First-principles data

Within r2SCAN, BaIrPbO₆ (barium iridium lead oxide) (P312, no. 149) is found to have a magnetic moment of 0.33 μB per atom.

Within HSE12s, intermetallic Hf₅Pt₄Au (P4/mmm, no. 123) is found to have a density of states within about 0.2 eV of the Fermi energy of 0.657 states/eV per atom.

intermetallic Pt₇Co (I4/mmm, no. 139) was studied in PBEsol+DMFT (remark: not the ground state), where its maximum long-time d-shell magnetic moment in the paramagnetic phase equals 1.871 Bohr magnetons and its maximum short-time (τ = 0) d-shell moment equals 1.994 Bohr magnetons.

Within PBEsol, n = 2 Ruddlesden–Popper Ba₃Hf₂S₇ is found to have a V/N of 25.5 A^3/atom.

Within HSE06, Ba₂UCrO₆ (barium uranium chromium oxide) (P4/mmm, no. 123) (P4/mmm ordered phase, 33% dissimilar pairs) is found to have a calculated VBM–CBM gap of 2.91 eV.

Mo₂IrNiSi₂ (molybdenum iridium nickel silicide) (F4̄3m, no. 216) (under an applied pressure of 2 GPa) was studied in r2SCAN, where its V/N equals 15.3 A^3/atom.

Within r2SCAN, ordered Mg₀.₅Cd₀.₅CN₂ (R3̄m, no. 166) (using the MgZnC₂N₄ cell parameters) is found to have a calculated VBM–CBM gap of 3.49 eV.

Ca₂ScBiO₆ (calcium scandium bismuth oxide) (Fm3̄m, no. 225) was studied in QSGW, where its calculated direct gap Eg,dir equals 5.523 eV.

Within HSE06, Ta2Si (I4/mcm) (+1.6% uniaxial strain along [100]) is found to have a calculated VBM–CBM gap of 0.00 eV. Experimentally, unstrained Ta2Si (I4/mcm) has a band gap of 0 eV (metallic, no gap).

TaS2 (Fmm2) (started as Fmm2) was studied in HSE06+D3(BJ), where its density of states within about 0.4 eV of the Fermi energy equals 0.517 states/eV per atom.

intermetallic YZn₂AlGa (Pma2, no. 28) was studied in r²SCAN-L, where its calculated VBM–CBM gap equals 0.00 eV.

Within PET-OMat-S (machine-learned potential), C₄HfNbSi₂ (P3m1, no. 156) is found to have an E_f of -0.02 eV atom⁻¹.

Within MS0, intermetallic TiV₂Mn (Fm3̄m, no. 225) (using the TiV₂Mo cell parameters) (remark: doubtful) is found to have a magnetic moment of 0.75 μB per atom.

Ti4Nb4Mo4CoCu3 (P-43m) was studied in HISS, where its density of states within about 0.4 eV of the Fermi energy equals 0.609 states/eV per atom, its spin polarisation of the electronic states near the Fermi level equals 10.35 % and its largest local spin magnetic moment μ_spin equals 1.814 Bohr magnetons.

Within HSE06, Ba₄GaTaO₈ (barium gallium tantalum oxide) (Cmmm, no. 65) is found to have a calculated direct gap Eg,dir of 4.863 eV and a median energy of optical excitations of 10.23 eV.

Within r2SCAN, Li₂Na₂O₂S₂Zr (C2/m, no. 12) is found to have a directionally averaged hole effective mass (harmonic mean) of 0.670 m_e.

As₂In₆NPSb₂ (Cm, no. 8) (+2.4% biaxial strain parallel to (001)) was studied in HSE06, where its V/N equals 28.0 A^3/atom.

Within r²SCAN+D3(BJ), BrHgI (Cmc2₁, no. 36) (under an applied pressure of 2 GPa) is found to have a V/N of 32.1 A^3/atom.

Within PET-OMat-S (machine-learned potential), intermetallic HfSc₃Zn₂Al₆ (R3m, no. 160) is found to have an E_f of -0.46 eV atom⁻¹.

Within GFN1-xTB (tight binding), In2Ga3P5 (Cm) is found to have a lowest zone-center optical phonon frequency (negative if imaginary) of 56.93 cm^-1.

Within r2SCAN, SrYAuS3 (C2/m) (remark: without LO-TO splitting) is found to have a highest Γ-point phonon frequency of 290 cm^-1.

intermetallic Y₃Co₇Cu₂ (R3̄m, no. 166) (using the Y₃Co₇Pt₂ cell parameters) was studied in PBEsol, where its density of states within about 0.4 eV of the Fermi energy equals 1.133 states/eV per atom, its spin polarisation of the electronic states near the Fermi level equals -52.57 % and its largest local spin magnetic moment μ_spin equals 1.292 Bohr magnetons.

intermetallic Ti₂Ag (I4/mmm, no. 139) (-2.25% uniaxial strain parallel to [001]) was studied in HSE06, where its density of states within about 0.2 eV of the Fermi energy equals 0.346 states/eV per atom, its avg. Fermi velocity vF equals 5.504 10⁵ m/s, its elastic strain energy equals 1.095 meV per atom and its uniaxial stress (tension positive) equals -0.985 GPa.

intermetallic TiTaFeCo (F4̄3m, no. 216) was studied in r2SCAN, where its magnetic moment equals 0.45 μB per atom.

Within PET-OMat-S (machine-learned potential), intermetallic Al₅PtCo₂ (I4/mmm, no. 139) is found to have an E_f of -0.55 eV atom⁻¹.

Hf₂Te (hafnium telluride) (C2/m, no. 12) (+2% biaxial strain parallel to (001)) was studied in r2SCAN, where its V/N equals 24.7 A^3/atom.

Within PBEsol, AgBaFTe (P4/nmm, no. 129) (using the EuAgTeF cell parameters) is found to have an avg. NN distance rNN of 2.666 Å and a ⟨d⟩ from the Ba site to its 4 NNs of 2.558 Å.

Li₄CdN₂ (lithium cadmium nitride) (C2/m, no. 12) (+1.2% biaxial strain parallel to (0001)) was studied in HSE06 (remark: doubtful), where its k at 589 nm equals 0.000.

Within r2SCAN, La₂Ni₂O₇ (lanthanum nickel oxide) (Fd3̄m, no. 227) is found to have an average electron effective mass of 1.02 m_e.

Within HSE06, AuC₂GeHf₄ (P6̄m2, no. 187) is found to have a density of states within about 0.2 eV of the Fermi energy of 0.389 states/eV per atom.

F₆HPd (C2/m, no. 12) was studied in SG4 (remark: doubtful: the average over energy may be far from the value at the Fermi level itself, and can even change the other way), where its density of states within about 0.2 eV of the Fermi energy equals 0.749 states/eV per atom.

Within vdW-DF-cx, CuCdAlTe3 (Cm) is found to have an E_f of -0.24 eV atom⁻¹.